1. Y₂BiTe in Imma: r2SCAN formation energy from the elements -1.4 eV/atom
2. Co8InSiAl6 in Fmmm: PBEsol formation energy from the elements -0.5 eV/atom
3. Pb₂Cd₆Se₄Te₃S in Fmm2: WC (remark: doubtful: it includes the strain energy of another functional's geometry) formation energy from the elements -0.4 eV/atom
4. Ru₃RhNiAl₅ in P4mm: r2SCAN+rVV10 formation energy from the elements -0.8 eV/atom
5. KCuPS₄ in I-4: mBEEF (remark: doubtful: it includes the strain energy of another functional's geometry) formation energy from the elements -0.5 eV/atom
6. CaAg6Si2 in P4/mmm: SCAN (remark: doubtful: it includes the strain energy of another functional's geometry) formation energy from the elements -0.2 eV/atom
7. CdGeAl2O5 in P3m1: RPA@r2SCAN formation energy from the elements -2.0 eV/atom
8. RuNiPtIn in F-43m: PBEsol formation energy from the elements 0.1 eV/atom
9. Cd₅ZnS₂Te₄ in P3m1: LDA (remark: doubtful: it includes the strain energy of another functional's geometry) formation energy from the elements -0.4 eV/atom
10. La3Mn2O7 in I4/mmm: HSE06 (remark: doubtful: it includes the strain energy of another functional's geometry) formation energy from the elements -2.8 eV/atom
11. GaAl₆N₄As₃ in R3m: r2SCAN formation energy from the elements -0.6 eV/atom
12. Mn₂CuC in R-3m: AM05 (remark: doubtful: it includes the strain energy of another functional's geometry) formation energy from the elements 0.1 eV/atom
13. CdHg₄SeTe₄ in Imm2: r2SCAN-L formation energy from the elements -0.2 eV/atom
14. La₆InSn₂ in P-62m: r2SCAN formation energy from the elements -0.6 eV/atom
15. Ti3Co2Cu3 in P-62m: MS1 (remark: doubtful: it includes the strain energy of another functional's geometry) formation energy from the elements -0.2 eV/atom
16. In₄NPAs₂ in P3m1: r2SCAN formation energy from the elements -0.1 eV/atom
17. Mo₃Cr₃Ge₂ in R32: r2SCAN formation energy from the elements 0.0 eV/atom
18. Rb₂Se₅ in C2/m: HSE06 formation energy from the elements -0.6 eV/atom
19. WTaMoNi₅ in Cm: vdW-DF-C09 (remark: doubtful: it includes the strain energy of another functional's geometry) formation energy from the elements -0.1 eV/atom
20. CaCu2Sn2 in Cmcm: revTPSS (remark: doubtful: it includes the strain energy of another functional's geometry) formation energy from the elements -0.3 eV/atom
21. CrFe₃ in P6₃/mmc: PBEsol formation energy from the elements 0.0 eV/atom
22. Rh₄AgCu in Amm2: HSE06 formation energy from the elements 0.2 eV/atom
23. C18H19Br2FeN6O3S2 in Cc: r2SCAN+rVV10 (remark: doubtful: the run may have ended in a false, metastable or unconverged electronic or spin state) formation energy from the elements -0.2 eV/atom
24. Hf₇Mn₂ in C2/m: TM (remark: doubtful: it includes the strain energy of another functional's geometry) formation energy from the elements -0.1 eV/atom